Simulation summary

crystal  space group  system  theory  remark  result
AgCd<sub>2</sub>Fe  P4/mmm, #123  +1% biaxial strain parallel to (001)  PBEsol+SOC  -  density of states within about 0.2 eV of the Fermi energy 0.592 states/eV per atom; largest on-site spin moment 2.587 Bohr magnetons; maximum absolute site-resolved orbital moment m<sub>orb</sub> 0.086 Bohr magnetons
ordered Zn<sub>1.5</sub>Cd<sub>0.5</sub>OS  C2, #5  +3% biaxial strain parallel to (001)  HSE03  -  calculated minimum direct energy gap 1.806 eV; strain energy per atom 10.39 meV per atom; mean in-plane stress (negative in compression) 3.327 GPa
Hf4IrAu  P4/mmm  -  r²SCAN-L  -  density of states within about 0.2 eV of the Fermi energy 0.504 states/eV per atom
Pb<sub>2</sub>AgYS<sub>4</sub>  P2/m, #10  -  PBEsol  doubtful  hole conductivity effective mass (directional harmonic mean) 0.377 mₑ